{"formula": "Ge2MoO6", "sg": "C2/c, no. 15", "xc": "r²SCAN+U+rVV10, with HSE06's ε∞", "static ε_r": 11}